First-principles data

Within r²SCAN, AgTl2Pb2 (P4bm) (spin-paired calculation) is found to have a mass density of 10.80 g/cc, a cohesive energy (E_coh) of 2.47 eV per atom and a density of states at the Fermi energy of 0.488 per eV per atom.
LiMgAl4V6O16 (R-3m) (species: H2 O2) was studied in r²SCAN, where its energy release (−ΔE) on reactive uptake of H2 equals 0.00 eV per molecule, its first-step H2 uptake by mass equals 0.00 %, its energy release (−ΔE) on reactive uptake of O2 equals 6.32 eV per molecule and its first-step O2 uptake by mass equals 3.2 %.
Within r2SCAN+U+rVV10, LiVF6 (P-31c) is found to have a G-modulus of 8 GPa and a modulus of elasticity of 21 GPa.
HfCd (P4mm) was studied in r²SCAN, where its net spin moment equals 0.00 μB per atom.